DFT results

1. Co<sub>2</sub>Fe<sub>3</sub>Ni (P3m1), (11-20) facet, slab thickness = 4.9 Å: GGA-PBEsol (remark: not the ground state) mean nearest-neighbour (NN) spacing 2.350 Å, vertical distance between the film's topmost and bottommost nuclei 3.902 Å, minimum interatomic distance 2.328 Å
2. AsNb<sub>2</sub>Ni (P2<sub>1</sub>/m), (010) facet, slab thickness = 7.2 Å: r²SCAN mean nearest-neighbour (NN) spacing 2.439 Å, vertical distance between the film's topmost and bottommost nuclei 5.840 Å, minimum interatomic distance 2.271 Å
3. Co2Pt2Ni3 (R3m), (11-20) surface, 3.9 Å film: r²SCAN mean nearest-neighbour (NN) spacing 2.387 Å, vertical distance between the film's topmost and bottommost nuclei 2.759 Å, minimum interatomic distance 2.161 Å
4. KNa<sub>2</sub>Sb (Fm-3m), (110) facet, slab thickness = 5.4 Å: GGA-PBEsol mean nearest-neighbour (NN) spacing 3.167 Å, vertical distance between the film's topmost and bottommost nuclei 3.576 Å, minimum interatomic distance 3.100 Å
5. Fe<sub>2</sub>Mo (P6<sub>3</sub>/mmc), (10-10) facet, slab thickness = 4.0 Å: GGA-PBEsol mean nearest-neighbour (NN) spacing 2.339 Å, vertical distance between the film's topmost and bottommost nuclei 2.739 Å, minimum interatomic distance 2.301 Å
6. Co<sub>4</sub>IrNi<sub>2</sub> (R3m), (11-20) facet, slab thickness = 5.1 Å: r²SCAN mean nearest-neighbour (NN) spacing 2.365 Å, vertical distance between the film's topmost and bottommost nuclei 3.941 Å, minimum interatomic distance 2.323 Å
7. nickel germanide (NiGe), (10-10) slab, roughly 10 Å in thickness, outermost Ni sites occupied by Co: GGA-PBEsol mean nearest-neighbour (NN) spacing 2.386 Å, thickness d from the bottommost to the topmost atom 8.545 Å, separation between a replacement atom and the closest atom in the rest of the thin film 2.286 Å
8. MgNiSc<sub>2</sub> (P4/mmm), (110) facet, slab thickness = 6.8 Å: r²SCAN mean nearest-neighbour (NN) spacing 2.749 Å, vertical distance between the film's topmost and bottommost nuclei 4.531 Å, minimum interatomic distance 2.501 Å
9. Fr<sub>2</sub>S<sub>2</sub>Te (Cmc2<sub>1</sub>), (110) facet, slab thickness = 12.8 Å: HSE mean nearest-neighbour (NN) spacing 2.880 Å, vertical distance between the film's topmost and bottommost nuclei 12.33 Å, minimum interatomic distance 2.373 Å
10. HfInNiPt (F-43m), (110) facet, slab thickness = 11.3 Å: r²SCAN mean nearest-neighbour (NN) spacing 2.681 Å, vertical distance between the film's topmost and bottommost nuclei 9.468 Å, minimum interatomic distance 2.590 Å
11. CoFe<sub>2</sub> (Fmmm), (001) facet, slab thickness = 5.9 Å: GGA-PBEsol mean nearest-neighbour (NN) spacing 2.391 Å, vertical distance between the film's topmost and bottommost nuclei 3.886 Å, minimum interatomic distance 2.391 Å
12. ordered In<sub>0.8</sub>Al<sub>0.2</sub>P<sub>0.4</sub>Sb<sub>0.6</sub> (C2), (100) facet, slab thickness = 4.9 Å: r²SCAN mean nearest-neighbour (NN) spacing 2.555 Å, vertical distance between the film's topmost and bottommost nuclei 2.974 Å, minimum interatomic distance 2.320 Å
13. Ca<sub>2</sub>Cl<sub>2</sub>S (R-3m), two-dimensional structure, thickness of 3 layers: HSE06+D3 mean nearest-neighbour (NN) spacing 2.758 Å, thickness d from the bottommost to the topmost atom 24.31 Å, mean interlayer d-spacing 9.110 Å
14. SnZr<sub>2</sub> (Pnma), (001) facet, slab thickness = 4.6 Å: r²SCAN mean nearest-neighbour (NN) spacing 2.933 Å, vertical distance between the film's topmost and bottommost nuclei 3.554 Å, minimum interatomic distance 2.861 Å
15. BiBr<sub>6</sub>Rh (C2), two-dimensional structure, thickness of 3 layers: HSE06+D3 mean nearest-neighbour (NN) spacing 2.536 Å, thickness d from the bottommost to the topmost atom 15.81 Å, mean interlayer d-spacing 6.396 Å
16. CuNiSiSr (R3m), (11-20) facet, slab thickness = 8.1 Å: r²SCAN mean nearest-neighbour (NN) spacing 2.466 Å, vertical distance between the film's topmost and bottommost nuclei 6.836 Å, minimum interatomic distance 2.220 Å
17. In<sub>6</sub>Pd<sub>4</sub>Sr (I-42m), (100) facet, slab thickness = 10.5 Å: r²SCAN mean nearest-neighbour (NN) spacing 2.732 Å, vertical distance between the film's topmost and bottommost nuclei 9.341 Å, minimum interatomic distance 2.611 Å
18. TaMo2CN2 (P-6m2), (11-20) surface, 4.3 Å film: r²SCAN mean nearest-neighbour (NN) spacing 2.074 Å, vertical distance between the film's topmost and bottommost nuclei 2.793 Å, minimum interatomic distance 2.029 Å
19. Co2Pd3Ni4 (C2/m), (001) surface, 11.0 Å film: r²SCAN mean nearest-neighbour (NN) spacing 2.465 Å, vertical distance between the film's topmost and bottommost nuclei 9.512 Å, minimum interatomic distance 2.377 Å
20. AlAu<sub>2</sub>Zn<sub>2</sub>, (010) slab, thickness ≈ 14 Å, indices referred to the ordered cell, Ni substituted for the outermost Au: GGA-PBEsol (remark: doubtful: the cells may differ in a second way, such as a distortion that only some of them made, so their differences needn't come from the stated change) mean nearest-neighbour (NN) spacing 2.524 Å, thickness d from the bottommost to the topmost atom 11.56 Å, separation between a replacement atom and the closest atom in the rest of the thin film 2.382 Å
21. strontium hexafluorotitanate (SrTiF<sub>6</sub>) (Fm-3m), (001) facet, slab thickness = 12.8 Å: HSE mean nearest-neighbour (NN) spacing 1.924 Å, vertical distance between the film's topmost and bottommost nuclei 12.26 Å, minimum interatomic distance 1.776 Å
22. La<sub>2</sub>O<sub>6</sub>PtZn (R-3), (11-20) facet, slab thickness = 5.7 Å: HSE mean nearest-neighbour (NN) spacing 2.040 Å, vertical distance between the film's topmost and bottommost nuclei 5.054 Å, minimum interatomic distance 1.926 Å
23. MgScZn3 (Cmcm), (001) surface, 6.5 Å film: r²SCAN mean nearest-neighbour (NN) spacing 2.646 Å, vertical distance between the film's topmost and bottommost nuclei 4.495 Å, minimum interatomic distance 2.442 Å
24. calcium zirconium oxide (CaZrO<sub>3</sub>), (010) slab, thickness ≈ 10 Å, indices referred to the ordered cell, Sr substituted for the outermost Ca: GGA-PBEsol mean nearest-neighbour (NN) spacing 2.116 Å, thickness d from the bottommost to the topmost atom 9.696 Å, separation between a replacement atom and the closest atom in the rest of the thin film 2.220 Å
25. AgCl<sub>6</sub>InRb (C2), (100) facet, slab thickness = 6.9 Å: r²SCAN mean nearest-neighbour (NN) spacing 2.510 Å, vertical distance between the film's topmost and bottommost nuclei 6.096 Å, minimum interatomic distance 2.362 Å
26. Al<sub>4</sub>GaPt (I4<sub>1</sub>/amd), (110) facet, slab thickness = 6.3 Å: r²SCAN mean nearest-neighbour (NN) spacing 2.509 Å, vertical distance between the film's topmost and bottommost nuclei 4.524 Å, minimum interatomic distance 2.479 Å
27. BrCsHgI<sub>2</sub> (P2<sub>1</sub>/m), (010) facet, slab thickness = 10.1 Å: HSE mean nearest-neighbour (NN) spacing 2.858 Å, vertical distance between the film's topmost and bottommost nuclei 7.139 Å, minimum interatomic distance 2.605 Å
28. Sr2PdAl (R3m), (11-20) surface, 13.1 Å film: r²SCAN mean nearest-neighbour (NN) spacing 2.840 Å, vertical distance between the film's topmost and bottommost nuclei 10.87 Å, minimum interatomic distance 2.412 Å
29. ZnSnO3 (Pnc2), (010) surface, 7.8 Å film: HSE mean nearest-neighbour (NN) spacing 1.993 Å, vertical distance between the film's topmost and bottommost nuclei 6.112 Å, minimum interatomic distance 1.934 Å
30. La5FeAg2 (Pbam), (010) surface, 12.2 Å film: GGA-PBEsol mean nearest-neighbour (NN) spacing 2.775 Å, vertical distance between the film's topmost and bottommost nuclei 10.60 Å, minimum interatomic distance 2.368 Å
31. AsMnMo (F-43m), (110) facet, slab thickness = 9.9 Å: r²SCAN (remark: doubtful) mean nearest-neighbour (NN) spacing 2.409 Å, vertical distance between the film's topmost and bottommost nuclei 8.192 Å, minimum interatomic distance 2.318 Å
32. MgLaAgIn (F-43m), (110) surface, 10.3 Å film: r²SCAN mean nearest-neighbour (NN) spacing 3.033 Å, vertical distance between the film's topmost and bottommost nuclei 8.434 Å, minimum interatomic distance 2.985 Å